{"formula": "Rh4ZrY3", "sg": "P4/mmm, tetragonal", "case": "(001)-plane biaxial strain: +2%", "xc": "PET-OMAD-S (machine-learned potential)", "elastic strain energy [meV atom⁻¹]": 5.898, "half-trace of the in-plane stress tensor (compression negative) [GPa]": 2.463}
{"formula": "Bi4Hf5", "sg": "I4/m, tetragonal", "case": "(001)-plane biaxial strain: -0.8%", "xc": "r²SCAN", "electronic DOS in a window of about ±0.2 eV centered on the Fermi energy [states/eV per atom]": 1.010, "elastic strain energy [meV atom⁻¹]": 1.139, "half-trace of the in-plane stress tensor (compression negative) [GPa]": -0.696}
{"formula": "neptunium monosulfide (NpS)", "sg": "Fm-3m, cubic", "xc": "r²SCAN", "cell volume per atom [Å³/atom]": 21.7}
{"formula": "CdMgSSe", "sg": "R3m, rhombohedral", "xc": "DSH", "calculated band gap [eV]": 2.83}
{"formula": "NiPdScCd", "sg": "F-43m, cubic", "xc": "HSE", "cell volume per atom [Å³/atom]": 16.4}
{"formula": "Zr5As4", "sg": "P63/mcm, hexagonal", "xc": "PET-MAD-S 1.6 (machine-learned potential)", "bulk elastic modulus [GPa]": 123}
{"formula": "bilayer nickelate La326", "case": "+2.4% biaxial (001) strain at constant perpendicular cell length", "xc": "GGA-PBEsol", "electronic DOS in a window of about ±0.4 eV centered on the Fermi energy [states/eV per atom]": 0.667, "elastic strain energy [meV atom⁻¹]": 17.90, "half-trace of the in-plane stress tensor (compression negative) [GPa]": 8.580}
{"formula": "Rb4NaAgLi2Te4", "sg": "I-42m", "xc": "PET-OMat-S (machine-learned potential)", "ΔHf [eV per atom]": -0.94}